Simulation summary

## HOAc-aided hydrolytic cleavage of Si-O in Si(OSiH3)2F-OSiH3 in water, Si(OSiH3)2F-OSiH3 being a cluster model of SiO2, 1 M etchant, 3 more waters treated explicitly, associative channel
ωB97M-V/C-PCM//B3LYP-D4 results
remark: this method missed its lab check
Gibbs energy barrier at 25 °C (largest rise from the reactants or any minimum reached first): 75.9 kJ/mol
log10 of the Eyring rate per bond in s⁻¹ (25 °C, 1 mol/L of etchant): -0.5

## hydroxylated (101) face of α-cristobalite SiO2 with 4.9 OH nm⁻² present as single silanols, band of the O-H stretch of hydrogen-bonded OH bonded to Si (the higher in wavenumber of 2 such; one mode per cell) at the reacting site after the step O-H* + SiMe3(NC4H8) → O-SiMe2(NC4H8)* + CH4, 1.6 nm² surface cell
rev-vdW-DF2 results
remark: not checked against measurements; the product may have lower forms
infrared intensity (per cell, field normal to the surface): 0.9 km/mol